Within r2SCAN, the (10-10) surface of Mo15S19 in P63/m is found to have an E$_{ad}$ (intact H$_2$O, r2SCAN) of -0.97 eV.
Ta$_6$Au$_5$C$_4$(0001) surface in R$\bar{3}$m was studied in r2SCAN, where its E$_{ad}$ (intact H$_2$O, r2SCAN) equals -0.27 eV.
The (0001) surface of Hf4N5 in R-3m was studied in r2SCAN, where its E$_{ad}$ (intact H$_2$O, r2SCAN) equals -0.53 eV.
Within r2SCAN, Ti$_2$NbAu$_2$B$_4$(0001) surface in P$\bar{3}$ is found to have an E$_{ad}$ (intact H$_2$O, r2SCAN) of -0.27 eV.
Within r2SCAN, the (100) surface of CsHg in P-1 is found to have an E$_{ad}$ (intact H$_2$O, r2SCAN) of -0.57 eV.
Ru$_3$Pt(001) surface in Pmma was studied in r2SCAN, where its E$_{ad}$ (intact H$_2$O, r2SCAN) equals -0.30 eV.
CrPt$_4$Ga$_2$(001) surface in Pnma was studied in r2SCAN, where its E$_{ad}$ (intact H$_2$O, r2SCAN) equals -0.43 eV.
Within r2SCAN, Ni$_2$Pt$_8$Cu$_3$Zn$_2$Al(101) surface in P4/mmm is found to have an E$_{ad}$ (intact H$_2$O, r2SCAN) of -0.63 eV.
TiTa$_2$Au$_2$C$_2$(0001) surface in R$\bar{3}$m was studied in r2SCAN, where its E$_{ad}$ (intact H$_2$O, r2SCAN) equals -0.32 eV.
The (30-2) surface of Th3As5S in P21/c was studied in r2SCAN, where its E$_{ad}$ (intact H$_2$O, r2SCAN) equals -1.02 eV.
Within r2SCAN, RhIrPt(013) surface in Pmmn is found to have an E$_{ad}$ (intact H$_2$O, r2SCAN) of -0.62 eV.
The (0001) surface of Ti3Ag2N2 in R-3m was studied in r2SCAN, where its E$_{ad}$ (intact H$_2$O, r2SCAN) equals -0.30 eV.
WNi$_5$Cu$_3$(001) surface in Pmmn was studied in r2SCAN, where its E$_{ad}$ (intact H$_2$O, r2SCAN) equals -0.52 eV.
Within r2SCAN, the (0001) surface of Ta3SnC2 in P63/mmc is found to have an E$_{ad}$ (intact H$_2$O, r2SCAN) of -0.79 eV.
Within r2SCAN, the (10-10) surface of ReB2-type RuB2 in P63/mmc is found to have an E$_{ad}$ (intact H$_2$O, r2SCAN) of -0.65 eV.
ScNi$_2$Pt$_9$CuZn$_3$(101) surface in Pmmm was studied in r2SCAN, where its E$_{ad}$ (intact H$_2$O, r2SCAN) equals -1.04 eV.